AlN, pair made of Zr replacing Al and S replacing N (ZrAl–SN), charge +1, spin 1/2, about Cs symmetry, nucleus: Al with 3 N at 1.85 to 1.86 Å and 1 S at 2.20 Å, 3.83 Å from the atom with the most spin by r²SCAN on HSE06 geometries (remark: the isotropic part lacks core polarization) → isotropic ²⁷Al hyperfine coupling a 36.1 MHz, axial ²⁷Al hyperfine coupling b (A∥ = a + 2b) 3.01 MHz
amorphous In2O3, In atom (bonded to 5 O at 2.02 to 2.38 Å), defect-free, quenched sample 7 by r²SCAN with semicore states (remark: such values missed their lab check, which had only other elements; a learned potential made the glass) → quadrupole coupling C_Q of ¹¹⁵In 361 MHz
bare InAs(110), surface As atom (bonded to 3 In, and to W of the adsorbate; 0.4 Å below the adsorbate-free surface's top heavy atom) beside the adsorbed product of the step WF6 → WF5* + F*, coverage 0.64 per nm² by r²SCAN on r²SCAN+rVV10 geometries (remark: the product may have lower forms) → Bader charge of As (ground state) -0.79 e
NbN in Fm-3m, relaxed [111] tensile loading at a fixed hydrostatic pressure of 4 GPa, with the pressurized crystal as the stress and strain reference by r²SCAN (remark: in r2SCAN the structure is unstable, or nearly so, even before it's strained) → volume change (at 60% tensile strain) 30.2 %
amorphous In-Zn oxide (In:Zn = 2:1), O atom (bonded to 1 In and 3 Zn; 3.43 Å from the defect) at an O vacancy (charge +2; the missing O was bonded to 3 In and 1 Zn; nearest metals In at 2.3 Å, Zn at 2.4 Å, In at 2.7 Å, In at 2.8 Å and In at 3.0 Å) by HSE06 on r²SCAN geometries (remark: such values missed their lab check; a learned potential made the glass; includes a lasting rearrangement of the glass) → quadrupole coupling C_Q of ¹⁷O 2.07 MHz
bulk AlN (P63mc) in which tin occupies 2.78% of the aluminum positions (impurity density 1.3×10²¹ cm⁻³), neutral dopants on a regular lattice, r2SCAN cell of the dopant-free crystal, SOC off by LAK on r²SCAN geometries (remark: not checked against measurements) → computed mean energy of the majority-spin Sn s level in the gap (above the valence band edge) 3.79 eV, computed bottom of the majority-spin Sn s level in the gap (above the valence band edge) 3.62 eV, computed top of the majority-spin Sn s level in the gap (above the valence band edge) 3.86 eV, filling of the majority-spin Sn s level in the gap 100 %, share on Sn of the majority-spin Sn s level in the gap 32 %
MgO, Re replacing Mg (ReMg), charge +1, spin 1, about D4h symmetry, nucleus: Mg with 6 O at 2.06 to 2.15 Å, 3.02 Å from the atom with the most spin, mean of 8 alike by r²SCAN on HSE06 geometries → net spin on the atom (in its Voronoi cell) 0.003 electrons
reaction Ru(PhEt)(chd)* → Ru(chd)* + PhEt* on Ru(10-15) precovered with 5.9 NH per nm², 1.69 nm² cell, PhEt: ethylbenzene, chd: 1,3-cyclohexadiene by harmonic transition-state theory on r²SCAN+rVV10//rev-vdW-DF2 (remark: the same calculation in rev-vdW-DF2 missed its lab check on clean surfaces' barriers; the layer rearranges into a higher form than its reference, and a lower one may exist; the search may have missed a lower arrangement of the layer; may be too fast, as any rise to the separated fragments isn't counted) → log10 of the reaction probability per collision from the gas (300 °C, if the layer doesn't block it) 0.0